BaHfSb2O8 [P-3m1]
functional: MACE-MPA-0+D3(BJ) (machine-learned potential)
energy of formation: -2.23 eV/atom

silver indium ditelluride [Amm2]
functional: DFT (LDA)
remark: doubtful: it includes the strain energy of another functional's geometry
energy relative to the I-42d order: 58.88 meV/atom

Pb4P5N3 [R3]
functional: PET-OMat-S (machine-learned potential)
elastic constant C44: 9.23 GPa
Poisson's ratio (Hill average): 0.388
longitudinal speed of sound in a polycrystal: 2.245 km/s
transverse speed of sound in a polycrystal: 0.959 km/s
elastic Debye temperature: 114.5 K

ZrFe5B2 [Immm], no spin
functional: DFT-r2SCAN
volume: 10.4 Å³/atom

Pb2HgSnTe4 [R3m]
functional: DFT-HSE06
computed band gap: 0.00 eV

Ag2Si3 [P-3m1]
functional: PET-OMAD-S (machine-learned potential)
bulk modulus: 87 GPa

Cs2HfBr5I [I4mm], (110)-plane biaxial strain: +2%, cell clamped out of plane
functional: DFT-r2SCAN
remark: doubtful
mean electron mass: 1.65 m_e

BiTaSe4 [Pnna]
functional: DFT-r2SCAN
remark: doubtful: it includes the strain energy of another functional's geometry
energy of formation: -0.45 eV/atom